Crystal  Symmetry  Case  Theory  Remark  Result
(0 1 0) Li₂AgCl₃ surface  Immm  slab thickness = 13.1 Å  DFT-HSE06  -  calculated E_gap 4.45 eV
Bi₆TeS₅Se₃  -  nanosheet  PBEsol+D3(BJ)  doubtful  ionization potential (IP) 6.00 eV
B20 RhGe  P2₁3  neutral germanium-on-rhodium antisite defect (Ge_Rh), Rh-rich case, periodic cell with 32 atoms  MACE-MPA-0 (machine-learned potential)  -  E_f 3.80 eV
Ti2HfSnS8  C222  -  DFT-PBE  -  calculated E_gap 0.31 eV
Hf₂Zr₂CN₃  R3̄m  -  DFT-PBE  -  a-axis lattice constant 3.251 Å; unit-cell parameter c 31.88 Å
PtSiSe₂TeS  Cm  nanosheet, 1 ML  rev-vdW-DF2  doubtful  ionization potential (IP) 5.81 eV
Be4CuCd  F-43m  neutral Cu-on-Be antisite, 24-atom cell, from the pure elements  WC  doubtful: it includes the strain energy of another functional's geometry  E_f -0.63 eV
(112̄0) wurtzite CdTe surface  -  slab thickness = 7.0 Å  RPBE+D3  doubtful: it includes the strain energy of another functional's geometry  surface energy σ 0.26 J m-2
MoTaS₂Se₂  P3m1  neutral vacancy on the selenium sublattice (V_Se) (next to 3 Ta), 24-atom supercell  PBE+D3(BJ)  -  density of states N(E) averaged over approximately EF ± 0.4 eV 0.229 states/eV per atom
CdSnP₂  R3m  substitutional bismuth impurity at the tin site (Bi_Sn), substituted fraction x = 1/7  DFT (LDA)  doubtful  density of states N(E) averaged over approximately EF ± 0.4 eV 0.200 states/eV per atom
TiSiC₂  P3m1  substitutional antimony impurity at the silicon site (Sb_Si) (site 1 of 2), substituted fraction x = 1/8  LAK  -  total spin magnetic moment of the cell 1 μ_B; largest local magnetic moment (spin contribution) 0.107 μ_B
Zn₃Sn  Pmmn  -  DFT-PBE  -  a-axis lattice constant 4.263 Å; b-axis length 5.455 Å; unit-cell parameter c 6.516 Å